First-principles data

Crystal, Symmetry, System, Theory, Remark, Surface energy [J/m2]
FeNi6, R-3, "(10-11) surface, 4.1 Å film", MACE-MPA-0 (machine-learned potential), -, 2.42
tetragonal Co1 Ti4(100) surface, "I4/m, #87", 14.0 Å thick, MACE-MPA-0 (machine-learned potential), -, 2.09
tetragonal Pt1 Rh3(100) surface, "I4/mmm, #139", 5.7 Å thick, r²SCAN, -, 2.46
C14 Laves phase ScTc₂(10-10) surface, -, 9.0 Å thick, r²SCAN, -, 2.25
monoclinic Cd1 Hg1 Se3 Zn1(010) surface, "Cm, #8", 8.4 Å thick, GGA-PBEsol, -, 0.29
hexagonal Co4 Ni1 Pd1(11-20) surface, "P-6m2, #187", 3.8 Å thick, EAM (force field), -, 2.09
orthorhombic Cu1 O3 Y1(010) surface, "Pbcm, #57", 18.2 Å thick, HSE, -, 1.10
hexagonal Ir1 Mg3 Y3 Zn2(10-10) surface, "P-62m, #189", 18.5 Å thick, optB88-vdW, doubtful: it includes the strain energy of another functional's geometry, 1.15
tetragonal Ca1 N1 Rh1 Si1(100) surface, "P4/nmm, #129", 5.8 Å thick, r²SCAN, -, 1.56
Sc4Pt2Ag, R-3m, "(0001) surface, 22.2 Å film", SevenNet-l3i5 (machine-learned potential), -, 0.85
cubic Al1 Y3(111) surface, "Pm-3m, #221", 10.9 Å thick, r2SCAN+SOC, doubtful: it includes the strain energy of another functional's geometry, 1.06
tetragonal H4 K2 Pt1(100) surface, "P4₂/mnm, #136", 11.1 Å thick, GGA-PBEsol, -, 0.23
monoclinic Ag2 Al1(001) surface, "C2/c, #15", 4.6 Å thick, PET-OMAD-S (machine-learned potential), -, 0.91
tetragonal Al5 Ni2 Zr1(100) surface, "I4/mmm, #139", 4.0 Å thick, r2SCAN+SOC, doubtful: it includes the strain energy of another functional's geometry, 1.94
TiSiSb, P4/nmm, "(100) surface, 7.2 Å film", PET-OMAD-S (machine-learned potential), -, 1.52
cubic F6 Mo1 Sr1(001) surface, "Fm-3m, #225", 13.0 Å thick, r²SCAN, "doubtful: the run may have ended in a false, metastable or unconverged electronic or spin state", 0.20
trigonal F6 Tl2 Zr1(10-10) surface, "P-3m1, #164", 15.8 Å thick, GGA-PBEsol, -, 0.11
orthorhombic Sc2 Te3(010) surface, "Immm, #71", 14.4 Å thick, HISS, doubtful: it includes the strain energy of another functional's geometry, 0.30
monoclinic Hf1 Mo1 N6 Ti4(100) surface, "C2/m, #12", 13.6 Å thick, OFR2, doubtful: it includes the strain energy of another functional's geometry, 2.65
triclinic Mo2 Ta3 W2(010) surface, "P-1, #2", 11.9 Å thick, r²SCAN, -, 3.36
monoclinic F1 N5 Y6(010) surface, "C2/m, #12", 10.3 Å thick, r2SCAN+SOC, -, 2.54
tetragonal ordered Ti₂Ge₀.₅Si₀.₅(101) surface, "P4/mcc, #124", 7.7 Å thick, DFT-LDA, doubtful: it includes the strain energy of another functional's geometry, 2.33
tetragonal Cu2 Hf2 Pd1(100) surface, "P4/mbm, #127", 13.6 Å thick, r²SCAN, -, 2.01
BaMgZnGa2, I-4m2, "(100) surface, 6.8 Å film", DFT-LDA, doubtful: it includes the strain energy of another functional's geometry, 1.05
tetragonal Ag1 Ru1 Sc1 Y1(110) surface, "P4mm, #99", 7.0 Å thick, r2SCAN+rVV10, doubtful: it includes the strain energy of another functional's geometry, 1.58
AuAg4Al, Cmmm, "(100) surface, 7.8 Å film", r²SCAN, -, 1.08
monoclinic B2 Fe1 Ni1(010) surface, "P2₁/m, #11", 6.0 Å thick, r²SCAN, doubtful: it includes the strain energy of another functional's geometry, 2.77
tetragonal Au2 Ni1(110) surface, "I4/mmm, #139", 4.0 Å thick, GGA-PBEsol, -, 1.54
rhombohedral Ga4 La1 Ni1 Rh2(10-10) surface, "R-3m, #166", 3.6 Å thick, BEEF-vdW, doubtful: it includes the strain energy of another functional's geometry, 1.20
trigonal Mg1 Pb2 S2 Se1(11-20) surface, "P3m1, #156", 10.1 Å thick, HSE, -, 0.39
monoclinic Cd2 Cs2 O1 Se2(010) surface, "C2/m, #12", 6.5 Å thick, SevenNet-0+D3(BJ) (machine-learned potential), -, 0.39
monoclinic In3 Mg2 Pd2(110) surface, "C2/m, #12", 7.8 Å thick, GGA-PBEsol, "doubtful: the cells may differ in a second way, such as a distortion that only some of them made, so their differences needn't come from the stated change", 0.85